Computed values

With r2SCAN meta-GGA, we obtain for In3PAsSb(0 1 0) surface (Cm) (d_slab = 4.4 Å) a conduction band minimum below the vacuum level of 3.5 eV.
Calculations on Ga4P2AsSb(11-20) surface (R3m) (d_slab = 10.0 Å) with r2SCAN meta-GGA yield a conduction band minimum below the vacuum level of 4.2 eV.
Calculations on Si2GeSn(11-20) surface (P3m1) (8.1 Å film with H-terminated surfaces) with GGA-PBE yield a conduction band minimum below the vacuum level of 3.3 eV.
With GGA-PBEsol, we obtain for the (11-20) surface of SnSiGe2 (R3m) (8.2 Å film, hydrogen-capped) a conduction band minimum below the vacuum level of 3.5 eV.
With PBE+D3(BJ), we obtain for a sheet of InTe (P63/mmc) (1 layer) a conduction band minimum below the vacuum level of 3.9 eV.
Calculations on a (001) film of SiO2 (about 8 Å thick) with GGA-PBEsol yield a conduction band minimum below the vacuum level of 4.5 eV.
Calculations on a nanosheet of SnO (Pmn21) (3 monolayers) with HSE06@PBE yield a conduction band minimum below the vacuum level of 3.1 eV. As measured, SnO (P4/nmm) has an electron affinity of 3.8 eV (printed film about 4 nm thick, UPS).
With r2SCAN meta-GGA, we obtain for WMoN2(11-20) surface (P3m1) (d_slab = 5.9 Å) a conduction band minimum below the vacuum level of 4.0 eV.
With GGA-PBE, we obtain for ScInAl2N4(1 1 0) surface (Imma) (d_slab = 10.8 Å) a conduction band minimum below the vacuum level of 2.7 eV.
With GGA-PBE, we obtain for the (0 0 1) surface of wulfenite (PbMoO4) (I41/a) (d_slab = 12.0 Å) a conduction band minimum below the vacuum level of 4.2 eV.
Calculations on KYS2(11-20) surface (R-3m) (d_slab = 6.1 Å) with r2SCAN meta-GGA yield a conduction band minimum below the vacuum level of 2.3 eV.
Calculations on a nanosheet of Zr2N2ClBr (R3m) (2 monolayers) with DFT-LDA (remark: doubtful) yield a conduction band minimum below the vacuum level of 5.4 eV.